Calculated properties

Crystal  System  Functional  Remark  Defect effective U parameter centered on charge state -1 [eV]
interstitial oxygen near the interface between amorphous HfO2 and the underlying amorphous In3GaZn2O8  a-HfO2 side, 5.1 Å from interface 1, nearest neighbors 3 Hf and 1 O (q = +2), 3 Hf (q = -2)  r²SCAN  one site in one model; includes a wider rearrangement of the stack; the defect moves or rebonds away from this site; the same calculation in HSE06 missed its lab check  -0.18